Y incorporated on the Ba sublattice (YBa) in NaBa4B3N6 (Im-3m) (1 in 16) was studied in r2SCAN, where its computed largest Eg near the Fermi energy equals 2.605 eV and its computed E_LUMO − E_HOMO equals 0.000 eV. Within PBEsol, a neutral vacant Ru site (VRu) in Ta2CrRu (Fm-3m) (32-atom cell, from the pure elements) is found to have an E_f of 2.86 eV. A neutral vacant Ga site (VGa) (next to 3 Pd, 2 Rh and 6 Ti) in Ti2RhPdGa2 (P-6m2) (36-atom cell, from the pure elements) was studied in PET-OMat-S (machine-learned potential), where its E_f equals 1.91 eV. Within HSE06, a (110)-oriented Ir4Co5 surface (I4/mmm) (11.0 Å film) is found to have a computed energy gap of 0.00 eV. Within HSE06, WRh3 (P63/mmc) is found to have a near-Fermi-level density of states (DOS, window half-width ≈ 0.4 eV) of 0.539 states/eV per atom. Within PBEsol, a neutral native Zn interstitial (Zn_i) in Ca3ZnAl3Sn2 (P31m) (27-atom cell) is found to have a near-Fermi-level density of states (DOS, window half-width ≈ 0.4 eV) of 0.351 states/eV per atom. Within r²SCAN+rVV10, a neutral vacant K site (VK) in K3B6O10Cl (R3m) (60-atom cell) (remark: doubtful: the cell isn't fully relaxed) is found to have a total magnetization of the cell of 0.524 μB and a maximum spin magnetic moment on a single atom of 0.180 μB. Cu3AlGa2Te6 (P31m) was studied in r2SCAN, where its enthalpy of formation equals -0.29 eV per atom. Rb2CaZn2S4 (C2/m) was studied in PET-OMat-S (machine-learned potential), where its bulk elastic modulus equals 29 GPa. Within rVV10, a neutral vacant Nb site (VNb) in NbWS4 (P1) (36-atom cell) is found to have a near-Fermi-level density of states (DOS, window half-width ≈ 0.4 eV) of 0.543 states/eV per atom. Within PBEsol, a (100)-oriented Mg3WRh4 surface (I4/mmm) (8.7 Å film) is found to have a surface energy per unit area of 1.93 J/m². Within PBEsol, a (10-11)-oriented Mg3Ni2In2 surface (R-3m) (11.5 Å film) (remark: doubtful: the cells may differ in a second way, such as a distortion that only some of them made, so their differences needn't come from the stated change) is found to have a work function Φ of 3.52 eV.